First-principles data

Compound & Symmetry & Method & Debye temperature from elastic wave velocities [K] \\
\hline
Ti4Ta4W3 & C2/m & DFT (PBEsol) & 297.3 \\